Calculated properties

surface reaction Rh(CH₂CHCH₂)₃_ads → Rh(CH₂CHCH₂)₂_ads + CH₂CHCH₂_ads at the Al/Rh-terminated (110) surface of RhAl
functional: rev-vdW-DF2
remark: this method missed its lab check; only an estimate, as no saddle converged
forward barrier Ea,fwd, referenced to the adsorbed reactant: 0.78 eV
transition-state energy relative to the gas-phase reactant: -0.02 eV

the reaction cyclo[CH2CH2CH2CHCH]* → cyclo[CH2CH2CHCHCH]* + H* on Mo(321)
functional: RPBE//rev-vdW-DF2
forward barrier Ea,fwd, referenced to the adsorbed reactant: 0.79 eV
transition-state energy relative to the gas-phase reactant: -0.05 eV

elementary step SiH₂Cl₂* → SiH₂Cl* + Cl* on NiSi(111) (Ni/Si termination, Si precoverage 2.6 nm⁻²), A = 1.16 nm²
functional: r2SCAN+rVV10//rev-vdW-DF2
remark: the same calculation in rev-vdW-DF2 missed its lab check on clean surfaces' barriers
forward barrier Ea,fwd, referenced to the adsorbed reactant: 0.96 eV
Ea of the reverse step, with the products adsorbed apart as the reference: 1.79 eV
transition-state energy relative to the gas-phase reactant: 0.56 eV

the reaction CH3CH2CH2* → CH3CHCH2* + H* on Ni-terminated δ-Ni2Si(100) (axes b < a < c)
functional: rev-vdW-DF2
remark: this method missed its lab check
forward barrier Ea,fwd, referenced to the adsorbed reactant: 0.15 eV

loss of one Br atom from adsorbed SiBrN(CH₃)₂ to the surface, forming SiN(CH₃)₂* and Br*, on Si-terminated MoSi₂(112) in the tetragonal phase
functional: RPBE//rev-vdW-DF2
forward barrier Ea,fwd, referenced to the adsorbed reactant: 0.25 eV

the reaction Al(Me-amd)(CH3)2* → Al(Me-amd)(CH3)* + CH3* on Ru(10-11), Me-amd: N,N'-dimethylacetamidinate
functional: RPBE//rev-vdW-DF2
remark: the saddle is mainly another motion than the bond's breaking
forward barrier Ea,fwd, referenced to the adsorbed reactant: 0.11 eV
transition-state energy relative to the gas-phase reactant: -0.32 eV

breakdown of CHOH already adsorbed on iridium (211) into CH* and OH*
functional: rev-vdW-DF2
remark: this method missed its lab check
forward barrier Ea,fwd, referenced to the adsorbed reactant: 0.88 eV

the reaction CH3CH2CH3* → CH3CH2CH2* + H* on Si-terminated IrSi(011) (axes b < a < c)
functional: optB88-vdW//rev-vdW-DF2
remark: the same calculation in rev-vdW-DF2 missed its lab check
forward barrier Ea,fwd, referenced to the adsorbed reactant: 1.21 eV
transition-state energy relative to the gas-phase reactant: 0.79 eV

dissociation of adsorbed Ni(CH₂CHCH₂) into adsorbed Ni and adsorbed CH₂CHCH₂ on the Si-terminated NiSi₂(111) surface
functional: rev-vdW-DF2
remark: this method missed its lab check; the saddle is mainly another motion than the bond's breaking
forward barrier Ea,fwd, referenced to the adsorbed reactant: 0.88 eV

SiH₂CH₃* → CH₃* + SiH₂* step on ruthenium/silicon-terminated CsCl-type RuSi(110)
functional: optB88-vdW//rev-vdW-DF2
remark: the same calculation in rev-vdW-DF2 missed its lab check
forward barrier Ea,fwd, referenced to the adsorbed reactant: 1.25 eV

SiF₂* → SiF* + F* on the Si-terminated Mo₅Si₃(110) surface
functional: RPBE//rev-vdW-DF2
forward barrier Ea,fwd, referenced to the adsorbed reactant: 1.04 eV
transition-state energy relative to the gas-phase reactant: -0.71 eV

the reaction CpH* → (Cp)* + H* on Rh(111)
functional: optB88-vdW//rev-vdW-DF2
remark: the same calculation in rev-vdW-DF2 missed its lab check
forward barrier Ea,fwd, referenced to the adsorbed reactant: 0.38 eV
transition-state energy relative to the gas-phase reactant: -1.81 eV

the reaction Co(CH2CHCH)* → Co* + CH2CHCH* on Co/Si-terminated CoSi(100)
functional: rev-vdW-DF2
remark: this method missed its lab check
forward barrier Ea,fwd, referenced to the adsorbed reactant: 1.41 eV

breakdown of SiH₃SiH₂ already adsorbed on tungsten (110) into SiH₃* and SiH₂*
functional: optB88-vdW//rev-vdW-DF2
remark: the same calculation in rev-vdW-DF2 missed its lab check; an adsorbate has partly split; the path may rise further; the barrier may be far too high, as the path may not begin at the reactant's lowest pose; only an estimate, as no saddle converged; further bonds break past the saddle
forward barrier Ea,fwd, referenced to the adsorbed reactant: 2.01 eV

dissociation step Mo(NH₂)F₃(ad) → MoF₃(ad) + NH₂(ad) on β-Mo₂N(001) with mixed Mo/N termination
functional: r2SCAN+rVV10//rev-vdW-DF2
remark: the same calculation in rev-vdW-DF2 missed its lab check; may include the slab's own magnetism
forward barrier Ea,fwd, referenced to the adsorbed reactant: 1.54 eV

reaction Si2H6* → SiH3SiH2* + H* on Si-terminated CoSi2(111) precovered with 3.6 CO per nm², A = 1.12 nm²
functional: rev-vdW-DF2
remark: this method missed its lab check on clean surfaces' barriers
forward barrier Ea,fwd, referenced to the adsorbed reactant: 0.55 eV
Ea of the reverse step, with the products adsorbed apart as the reference: 1.10 eV
transition-state energy relative to the gas-phase reactant: 0.15 eV

elementary step CH₃CH₂CH₂* + * → CH₃CHCH₂* + H* on Co(0001)
functional: RPBE//rev-vdW-DF2
forward barrier Ea,fwd, referenced to the adsorbed reactant: 0.25 eV

the reaction CH2NH* → CH2N* + H* on Si-terminated tetragonal WSi2(112)
functional: RPBE//rev-vdW-DF2
forward barrier Ea,fwd, referenced to the adsorbed reactant: 1.39 eV
transition-state energy relative to the gas-phase reactant: 0.19 eV

fragmentation of adsorbed Al(CH₃)₂ into Al(CH₃) and CH₃ adspecies on Al-terminated RuAl(100)
functional: RPBE//rev-vdW-DF2
forward barrier Ea,fwd, referenced to the adsorbed reactant: 0.68 eV

MeCp–SiCl₂ bond cleavage in adsorbed cyclo[C(CH₃)(SiCl₂)CHCHCHCH] on Si-terminated PtSi(011) (both fragments adsorbed, axes b < a < c)
functional: r2SCAN+rVV10//rev-vdW-DF2
remark: the same calculation in rev-vdW-DF2 missed its lab check; a much lower path may exist
forward barrier Ea,fwd, referenced to the adsorbed reactant: 1.69 eV

the reaction CH3C(O)CHC(O)O* → CH3C(CH)O* + CO2* on Cu(111)
functional: RPBE//rev-vdW-DF2
forward barrier Ea,fwd, referenced to the adsorbed reactant: 0.63 eV

H-elimination step cyclo[CCCH₂CHCHCCHCH]* → cyclo[CCCH₂CHCCCHCH]* + H* on an IrAl(110) slab with Al/Ir termination
functional: optB88-vdW//rev-vdW-DF2
remark: the same calculation in rev-vdW-DF2 missed its lab check
forward barrier Ea,fwd, referenced to the adsorbed reactant: 1.12 eV

the reaction SiH2Br* → SiHBr* + H* on Si-terminated NbSi2(10-12)
functional: optB88-vdW//rev-vdW-DF2
remark: the same calculation in rev-vdW-DF2 missed its lab check; further bonds break past the saddle
forward barrier Ea,fwd, referenced to the adsorbed reactant: 0.06 eV

CH₂CH* → CH₂C* + H* on the Si-terminated C54-TiSi₂(111) surface
functional: r2SCAN+rVV10//rev-vdW-DF2
remark: the same calculation in rev-vdW-DF2 missed its lab check
forward barrier Ea,fwd, referenced to the adsorbed reactant: 1.33 eV